| Formula | Space group | Theory | Mean atoms-in-molecules (AIM) basin volume for Tl [Å3] | Mean atoms-in-molecules (AIM) basin volume for Ge [Å3] | Mean atoms-in-molecules (AIM) basin volume for S [Å3] |
|---|---|---|---|---|---|
| monoclinic Tl4GeS4 | Cc | r²SCAN+rVV10 | 29.8 | 12.4 | 28.5 |